initially bare Ag(111), after adsorbing 13.9 S per nm² (0.86 nm² cell) was studied in r²SCAN+rVV10 (remark: a rebuilt layer, which a real surface needn't reach), where its average Bader charge of added S bonded to 5 Ag, at least one of which lies more than 0.6 Å above it equals -0.70 e and its avg. S-Ag bond length (added S bonded to 5 Ag, ≥1 of them over 0.6 Å above it) equals 2.583 Å.
Within DD-PBE0 on HSE06 geometries, the Ta-Ca pair (Ta_Zr–Ca_Zr) in monoclinic ZrO2 (defect charge -2, electron spin 1/2, point symmetry ~C1) is found to have a total spin population on the Ca atoms of 0.00 electrons, a total spin population on the O atoms of 0.25 electrons, a total spin population on the Ta atoms of 0.62 electrons and a total spin population on the Zr atoms of 0.13 electrons.
an O vacancy with 2 N in place of 2 O beside it near the interface of amorphous SiO2 on β-Ga2O3(-201) (site 1.0 Å deep in the β-Ga2O3 layer from interface 1) was studied in HISS (remark: one site in one model; shallow levels aren't counted; involves a charge at which two N have bonded as N2 or its anion; the defect moves or rebonds away from this site; includes a wider rearrangement of the stack), where its equilibrium charge state for E_F at E_V of β-Ga2O3 equals 4 e and its stable charge with the Fermi level at the CBM of β-Ga2O3 equals 0.00 e.
Within DFT-PBEsol, layered hexagonal (held flat) GaN with Sr on 16.7% of the cation sites and Ge on 16.7% of the cation sites (stress-free, one quasi-random Ga32Sr8Ge8N48 cell) (remark: not checked against measurements) is found to have a relative energy with respect to the wurtzite phase of 405.4 meV per formula unit.
the second activated complex formed as water breaks the Si–N bond of Si(NHSiH3)(NH2)2-NH2 (a cluster mimicking silicon nitride) with the help of NH3 in an aqueous medium (3 further explicit waters, etchant at 1 mol/L, associative path; at this point: H transfer) was studied in ωB97M-V/SMD//B3LYP-D4, where its Si–N(leaving group) Wiberg bond index equals 0.60, its IAO atomic charge at the Si centre equals 1.71 e and its charge of the departing N atom in the intrinsic atomic orbital basis equals -0.99 e.
Within rev-vdW-DF2, the reaction Ru(CH3)Cp(CO)2(g) + 23/4 NH3(g) → Ru(s) + 23/4 HCN(g) + 2 CO(g) + 37/4 H2(g) + 1/4 CH4(g) (remark: this method missed its lab check, putting depositions too far uphill) is found to have a ZPE-uncorrected reaction energy (electronic energies only) of 13.42 eV, a reaction free energy ΔG(T = 200 °C, p_i = 1 bar for each gas) of 4.45 eV, a reaction free energy ΔG(T = 300 °C, p_i = 1 bar for each gas) of 3.05 eV and a reaction free energy ΔG(T = 400 °C, p_i = 1 bar for each gas) of 1.62 eV.
A surface O atom (bonded to Mo of the adsorbate; 3.4 Å above the adsorbate-free surface's top heavy atom) beside reacted MoF6 (split into F5MoO (with O from the slab, on In) and F (on In)) on adsorbate-free In2O3(111) in the bixbyite structure (coverage = 0.56/nm2) was studied in r²SCAN+rVV10 (remark: other products may be lower), where its interatomic distance of the O-Mo bond (substrate to adsorbate) equals 1.66 Å.
A Zn atom (with a share of the trapped electrons; neighbours O at 1.90, 1.94 and 2.04 Å; nearest metal In at 2.53 Å; 2.26 Å from the defect) at interstitial H (charge -1; as a hydroxyl; nearest metals Zn at 2.3 Å, Zn at 2.4 Å, Zn at 2.5 Å, In at 2.5 Å and Zn at 2.8 Å) in amorphous InGaZnO_x (In/Ga/Zn molar ratio 5/1/6) was studied in LAK on r²SCAN geometries (remark: such values missed their lab check; a learned potential made the glass; it may ionize in a larger cell; metals trap two of the electrons, and in HSE06 such forms are almost never as stable as charge +1), where its ⁶⁷Zn quadrupolar coupling constant C_Q equals 17.1 MHz and its quadrupole asymmetry parameter η equals 0.46.
Within r²SCAN molecular dynamics, one impact of a neutral 25 eV O atom on uncovered (-111) face of HfO2 in the monoclinic phase (0 K slab, normal-incidence trajectory whose line lies 0.80 Å from O 1.2 Å under the top and 1.59 Å from Hf 1.2 Å under the top) (remark: one trajectory, not a mean) is found to have a maximum depth d_max of O below the topmost host atom (negative above it) of 3.07 Å, a minimum projectile–Hf separation during the impact of 1.51 Å, a minimum projectile–O separation during the impact of 1.06 Å, an energy of the most energetic O recoil in the target of 7.71 eV and an energy of the most energetic Hf recoil in the target of 1.80 eV.
Within HSE06 on r²SCAN geometries, an O atom (bonded to 1 Ga and 2 Zn; 2.86 Å from the defect) at an O vacancy holding two H (charge +2; as one H on metal and a hydroxyl; the missing O was bonded to 4 Zn; nearest metals Zn at 1.9 Å, Zn at 1.9 Å, Zn at 2.3 Å, Zn at 2.9 Å and Zn at 3.1 Å) in amorphous Ga-Zn oxide (Ga:Zn = 1:5) (remark: such values missed their lab check; a learned potential made the glass) is found to have a ¹⁷O quadrupolar coupling constant C_Q of 3.98 MHz.
Zr on Al's site next to interstitial H in α-Al2O3 in R-3c (charge +1, spin 1/2, about C1 symmetry, nucleus: O with 4 Al at 1.88 to 2.00 Å and 1 H at 2.12 Å, 2.12 Å from the atom with the most spin) was studied in DFT-HSE06 (remark: this charge is never the stable one), where its atomic p spin population ρ_p (PAW sphere) equals 0.027 electrons.
Within r²SCAN ΔSCF on HSE06 geometries, an O atom (bonded to 3 Si at 1.77 to 1.82 Å; 4.4 Å from the defect's centre; at the Si/SiO2 interface at the channel's lower face) at an O vacancy (charge +2; 2.3 Å into the amorphous SiO2 from the SiO2/Hf0.5Zr0.5O2 interface nearest the channel's lower face) in a stack of Hf0.5Zr0.5O2-on-SiO2 dielectric stack on the (001) surface of silicon (remark: atoms' shifts narrowly missed their lab check; one small model of the interface; includes a wider rearrangement of the stack; atoms move off their sites) is found to have an O 1s BE shift vs. the mean BE inside defect-free a-SiO2 on the channel's top surface of 0.93 eV.